When SrGe7N10 (space group #7) is calculated with DFT-r2SCAN, the mean Bader basin volume (Sr) is 21.9 Å³, the mean Bader basin volume (Ge) is 8.9 Å³ and the mean Bader basin volume (N) is 16.6 Å³.
We ran DFT-r2SCAN on Ca2PdCu3As4 (space group P-4m2) and found that its volume is 18.0 Å³ per atom.
When ZnBa2Ge3 (space group #69) is calculated with DFT-r2SCAN, the mean Bader basin volume (Ba) is 28.8 Å³, the mean Bader basin volume (Zn) is 21.2 Å³ and the mean Bader basin volume (Ge) is 28.5 Å³.
We ran DFT-r2SCAN on AlZn4La5 (space group #123) (remark: metallic, and in good metals electrons carry most of the heat) and found that its bulk over shear modulus is 1.85, its longitudinal sound speed is 3.71 km/s, its transverse sound speed is 2.08 km/s, its mean sound speed is 2.31 km/s, its Debye temperature is 230 K and its minimum lattice thermal conductivity is 0.49 W/(m K).
We ran DFT-r2SCAN on the 193Ir Mössbauer spectrum of La2IrCuGe4 (space group Amm2) and found that its isomer shift against Ir metal (Ir) is 0.12 mm/s.
When ordered Ca2Mg0.5Zn2.5 (space group #123) is calculated with DFT-r2SCAN, the electrons per atom (filled shells, Zn 3d) is 10 and the band centre from the Fermi level (filled shells, Zn 3d) is -7.25 eV.
We ran DFT-HSE06 on HfCa4N4 (space group #2) and found that its calculated least direct gap is 2.28 eV, its calculated band gap with spin-orbit coupling is 2.15 eV and its calculated least direct gap with spin-orbit coupling is 2.27 eV.
When C11H13N2O5PZn (space group #4) is calculated with DFT-HSE06, the calculated least direct gap is 4.27 eV and the calculated band gap with spin-orbit coupling is 4.24 eV.
We ran DFT-r2SCAN on Ga3Ni4Ta (space group #166) and found that its electrons per atom (filled shells, Ga 4p) is 2.5 and its band centre from the Fermi level (filled shells, Ga 4p) is -4.37 eV.
When Ga2Rh4ScY (space group #123) is calculated with DFT-r2SCAN, the electrons per atom (filled shells, Ga 4s) is 1.2, the band centre from the Fermi level (filled shells, Ga 4s) is -7.23 eV, the electrons per atom (filled shells, Ga 4p) is 2.2 and the band centre from the Fermi level (filled shells, Ga 4p) is -3.60 eV.
We ran r²SCAN+rVV10 on C12H20O5 (space group #5) and found that its calculated least direct gap is 4.82 eV.
When C7H16N8O4S2 (space group #5) is calculated with r²SCAN+rVV10, the electron effective mass is 13.00 electron masses.